Calculations on the (110) surface plane of Fe4ZnGa [C2/m, No. 12] (3.5 Å thick layer) with HSE06 hybrid DFT yield an E_vac − EF of 3.46 eV.
Calculations on the (100) surface plane of Y4SiGeS2 [I-4m2, No. 119] (5.6 Å thick layer) with optB88-vdW yield an E_vac − EF of 3.68 eV.
Calculations on the (11-20) surface plane of LaZnSi [P63/mmc, No. 194] (4.2 Å thick layer) with HSE12s yield an E_vac − EF of 3.15 eV.
Calculations on the (10-10) surface plane of Ag2V3S6Te [P-62m, No. 189] (14.1 Å thick layer) with r2SCAN+rVV10 yield an E_vac − EF of 4.79 eV.
With BEEF-vdW, we obtain for the (10-10) surface plane of ScIrSn [P-62m, No. 189] (6.5 Å thick layer) an E_vac − EF of 4.08 eV.
Calculations on the (0001) surface of Pd3In [P63/mmc] (15.9 Å film) with r2SCAN meta-GGA yield an E_vac − EF of 4.77 eV.
Calculations on a neutral iodine-site vacancy in a sheet of CdI2 (36 atoms/cell) with GGA-PBEsol (remark: doubtful) yield an E_vac − EF of 3.73 eV.
Calculations on a (100) film of Ta4WC5 (about 14 Å thick ({211} on the underlying cubic axes), with Nb for the outermost Ta) with GGA-PBEsol yield an E_vac − EF of 4.05 eV.